DFT results

When Hf3Ge2 (P4/mbm, no. 127) is calculated with HISS, the N(E) within ~0.4 eV of EF is 0.459 states/eV per atom.
We ran PBEsol+SOC on a neutral Al monovacancy in ZrGaAl2 (I4/mmm, no. 139) (36-atom cell) and found that its N(E) within ~0.4 eV of EF is 0.409 states/eV per atom.
We ran DFT-r2SCAN on Mn substituting for Co (next to 4 Sc and 4 Zr) in Sc2ZrCo3 (P-3m1, no. 164) (1 in 18) and found that its N(E) within ~0.4 eV of EF is 0.425 states/eV per atom, its spin polarization ratio near the Fermi energy is 31.50 %, its M_tot per cell is 12 μ_B and its maximum spin magnetic moment on a single atom is 3.773 μ_B.
We ran DFT-PBEsol on MgPd7Te2 (I4/mmm, no. 139) and found that its N(E) within ~0.4 eV of EF is 0.435 states/eV per atom.
We ran r2SCAN+SOC on Al substituting for Zn in Pd7Au3Zn2 (Fmmm, no. 69) (1 in 6) and found that its N(E) within ~0.4 eV of EF is 0.630 states/eV per atom.
When Ni2AgAl3 (P3m1, no. 156) is calculated with SCAN, the N(E) within ~0.4 eV of EF is 0.464 states/eV per atom.
When Sb substituting for Se (site 1 of 4) in TaW3S4Se4 (Cm, no. 8) (12.5% Sb) is calculated with OFR2, the N(E) within ~0.4 eV of EF is 0.275 states/eV per atom.
We ran DFT-HSE06 on Ta substituting for Hf (6-fold site) in Hf5Si4 (P4_12_12, no. 92) (1 in 20) and found that its N(E) within ~0.4 eV of EF is 0.381 states/eV per atom.
We ran SOGGA on neutral interstitial Y in Y2Au3AgGa4 (P-4m2, no. 115) (30-atom cell) and found that its N(E) within ~0.4 eV of EF is 0.398 states/eV per atom.
When Co2PdAu5Ni6 (C2, no. 5) is calculated with DFT-r2SCAN, the N(E) within ~0.4 eV of EF is 0.916 states/eV per atom, the spin polarization ratio near the Fermi energy is -65.29 % and the maximum spin magnetic moment on a single atom is 2.062 μ_B.
When PtCu3Zn4 (Pmma) is calculated with r2SCAN+SOC, the N(E) within ~0.4 eV of EF is 0.281 states/eV per atom.
We ran DFT-HSE06 on TaRu5Al4 (P-1, no. 2) and found that its N(E) within ~0.4 eV of EF is 0.363 states/eV per atom.